{"formula": "tetragonal SrB2C2", "sg": "I4/mcm, #140", "xc": "r²SCAN", "bulk-to-shear modulus ratio": 1.37, "compressional wave velocity [km s⁻¹]": 8.44, "transverse elastic wave velocity vt [km s⁻¹]": 5.13, "vm [km s⁻¹]": 5.67, "ΘD [K]": 740, "minimum lattice thermal conductivity κ_min [W/(m K)]": 2.0}
{"formula": "BiCrTaO6", "sg": "Cmm2", "xc": "r²SCAN+U", "bulk-to-shear modulus ratio": 2.23, "compressional wave velocity [km s⁻¹]": 6.14, "transverse elastic wave velocity vt [km s⁻¹]": 3.25, "vm [km s⁻¹]": 3.64, "ΘD [K]": 470, "minimum lattice thermal conductivity κ_min [W/(m K)]": 1.3}
{"formula": "monoclinic FeZr3Si3", "sg": "C2/m, #12", "xc": "r²SCAN", "remark": "metallic, and in good metals electrons carry most of the heat", "bulk-to-shear modulus ratio": 1.55, "compressional wave velocity [km s⁻¹]": 6.83, "transverse elastic wave velocity vt [km s⁻¹]": 4.02, "vm [km s⁻¹]": 4.46, "ΘD [K]": 519, "minimum lattice thermal conductivity κ_min [W/(m K)]": 1.3}
{"formula": "Sc2MgZn16", "sg": "R3m", "xc": "r²SCAN", "remark": "metallic, and in good metals electrons carry most of the heat", "bulk-to-shear modulus ratio": 1.67, "compressional wave velocity [km s⁻¹]": 5.02, "transverse elastic wave velocity vt [km s⁻¹]": 2.90, "vm [km s⁻¹]": 3.22, "ΘD [K]": 387, "minimum lattice thermal conductivity κ_min [W/(m K)]": 0.98}